Calculated properties

Formula, Case, Theory, Remark, Result
amorphous Ga2O3, "O atom (bonded to 3 Ga; 2.45 Å from the defect) at an O vacancy (charge +2; the missing O was bonded to 3 Ga; nearest metals Ga at 1.8 Å, Ga at 2.1 Å, Ga at 2.4 Å, Ga at 2.8 Å and Ga at 3.3 Å)", DFT (r2SCAN), "not checked against measurements; a learned potential made the glass; the structure isn't a minimum in HSE06; includes a lasting rearrangement of the glass; without the cell's charged background, about 0.2 eV higher per unit of positive charge; with the core hole its sign may differ", "O 1s BE shift (initial state only) vs. mean O BE of the defect-free film 0.02 eV; O 1s binding energy shift in the initial-state approximation, relative to the same atom without the defect 0.01 eV"
"near-interface V_Ga, fully strained (pseudomorphic) Al0.25Ga0.75N on GaN(0001)", "d = 4.2 Å from interface 1 into Al0.25Ga0.75N, the Ga face (0001) of GaN against Al0.25Ga0.75N, 4-fold N coordination", hybrid DFT (HSE06), one site in one model; a metastable level; a broken-symmetry spin state; this method missed its lab check, "ET,vert(+1→0) − EV(GaN) 1.06 eV; reorganisation energy released in charge state 0 after vertical charge transition from +1 0.36 eV; ET,vert(0→+1) − EV(GaN) 0.34 eV; reorganisation energy released in charge state +1 after vertical charge transition from 0 0.35 eV; ΔQ = (Σ mi ΔR_i²)^½ between charge states +1 and 0 1.4 amu^½ Å"
a-Ga-Zn-O (cation ratio Ga:Zn = 1:1), "H atom (of a hydroxyl; nearest O at 0.996 and 1.59 Å; its O has Ga at 1.83 Å (which has 4 O), Zn at 1.95 Å (4 O)) at interstitial H (charge -1; as a hydroxyl; nearest metals Ga at 2.4 Å, Zn at 2.5 Å, Zn at 2.5 Å, Ga at 2.8 Å and Ga at 3.0 Å)", LAK on r2SCAN geometries, "such values missed their lab check, which had only other elements; a learned potential made the glass; metals trap two of the electrons", quadrupolar coupling C_Q(²H) 0.193 MHz; ηQ 0.15
reaction of Si(CH3)3(NHSiH3) with H2O2 in water to give Si(CH3)3(OOH) and SiH3(NH2), "1 M undissociated species in pure water, implicit solvent only", r2SCAN-D4/SMD//B3LYP-D4, checked against only a few measurements, reaction free energy at 25 °C -31.2 kJ/mol